{"formula": "CH3CH2CH adsorbed on Ru(10-15)", "xc": "rev-vdW-DF2", "shortest bond from adsorbate C to surface Ru [Å]": 2.04, "longest C-H bond length within the adsorbate [Å]": 1.11, "longest C-C bond length within the adsorbate [Å]": 1.54}